Fm-3m LaSe(100) on I23 Bi12SiO20(100) by r²SCAN+rVV10 with HSE06 band edges (remark: this method failed a lab check: a barrier's change between two metals on one substrate) -> n-SBH 0.07 eV
RbMnSe2 (I-4m2) by r²SCAN with spin–orbit coupling -> Mn orbital moment for magnetization along the c axis 0.030 Bohr magnetons, Se orbital moment for magnetization along the c axis 0.023 Bohr magnetons, μ_orb of Mn (spins ∥ a) 0.027 Bohr magnetons, μ_orb of Se (spins ∥ a) 0.028 Bohr magnetons
VNi₄Pt (P2₁/m) by r²SCAN with spin–orbit coupling -> magnetic anisotropy constant K 1.68 MJ/m³, E_MAE 0.37 meV per magnetic atom, anisotropy field B_a 18 T, κ (magnetic hardness) 6.34, upper bound on (BH)_max 10 kJ/m³
CaAuIn₂ (Cmcm) by DFT (r2SCAN) -> Au quadrupolar coupling magnitude 84.1 MHz, highest Au NQR frequency 43.6 MHz
weberite-type La₃TaO₇ by GW (G0W0@r²SCAN) -> theoretical minimum direct band gap 5.54 eV, theoretical SOC-corrected band gap 5.42 eV, theoretical lowest direct bandgap including spin-orbit interaction 5.49 eV [measured: band gap = 4.6 eV (orthorhombic weberite)]
BAs(111)B/InSiTe₃(0001) junction by r²SCAN+rVV10 with HSE06 band edges (remark: this method missed its lab check) -> valence band offset ΔE_v (positive if lower in InSiTe₃) 0.14 eV
SrCrIrP₂ (I4̄m2) by r²SCAN with spin–orbit coupling -> magnetic anisotropy constant K -1.94 MJ/m³, E_MAE -1.1 meV per magnetic atom
Zr5Co2Ir (I4/mcm), 193Ir Mössbauer spectrum by DFT (r2SCAN) -> Mössbauer quadrupole splitting of iridium -1.06 mm/s, electric field gradient V_zz at Ir -6.90 ×10²¹ V/m², asymmetry parameter η of the Ir EFG tensor 0.00
Sr₃Ir₄Al₄ (I4̄3m) by DFT (r2SCAN) -> Ir quadrupolar coupling magnitude 312 MHz, highest Ir NQR frequency 156 MHz
ordered AlAs₀.₅P₀.₅ (I4̄2d) by DFT (r2SCAN) (remark: signs depend on the cell's orientation) -> lattice contribution to the linear electro-optic coefficient r41 -0.51 pm/V, lattice contribution to the linear electro-optic coefficient r63 -0.52 pm/V
Pb2B2O5 (P1), Eu on Pb's site, site 1a at 0.66 0.47 0.66 by r²SCAN with HSE06 band edges -> (0/-) defect level below the bottom of the conduction band 0.09 eV
amorphous Ti₀.₈Er₀.₂O₁.₆₃N₀.₁₈ on 1L MoS₂ by DFT (r2SCAN) (remark: a learned potential made the glass; this method failed its lab check) -> dielectric layer mass density 4.482 g/cm³, insulator ε_∞ 4.925
Al₈SiO₁₄ (Pmc2₁) by DFT (r2SCAN) -> refractive index for polarisation parallel to the a-axis 1.649, n (E ∥ b) 1.622, index of refraction for c-polarized light 1.622
Mo₂Rh₆Pt (C2/m) by DFT (r2SCAN) -> electric field gradient V_zz at Pt -7.08 ×10²¹ V/m², asymmetry parameter η of the Pt EFG tensor 0.33
Cu₆AuZn₅ (Immm) by DFT (r2SCAN) -> electric field gradient V_zz at Au 3.95 ×10²¹ V/m², asymmetry parameter η of the Au EFG tensor 0.51, Au quadrupolar coupling magnitude 52.2 MHz, highest Au NQR frequency 27.2 MHz
Ag₂MgGeO₄ (I4̄), antimony at the germanium position (Sb_{Ge}) by r²SCAN with HSE06 band edges -> (+/0) defect level above the top of the valence band 1.93 eV, donor ionization energy (+/0) 0.05 eV
Al2O3 (Pna21) by DFT (r2SCAN) (remark: signs depend on the cell's orientation) -> EO coefficient r13 -0.09 pm/V, EO coefficient r51 0.05 pm/V, EO coefficient r42 0.02 pm/V
PdSe (P42/mbc), Mn on Pd's site, site 8h at 0.23 0.36 0, in the growth that favours it most by r²SCAN with HSE06 band edges (remark: further charges may be stable) -> formation energy (E_F = E_g/2) 0.29 eV
NaCaSiO3(OH) (P21), Ca on Na's site by hybrid DFT (HSE06) -> (+/-) defect level above the top of the valence band 4.82 eV, (+/-) defect level below the bottom of the conduction band 1.47 eV
Sr2Au2Sn (C2/c) by DFT (r2SCAN) -> electric field gradient V_zz at Au 40.5 ×10²¹ V/m², asymmetry parameter η of the Au EFG tensor 0.31
Sr2CoTiO6 (P4/mmm) by hybrid DFT (HSE06) -> theoretical single-spin-channel band gap 1.58 eV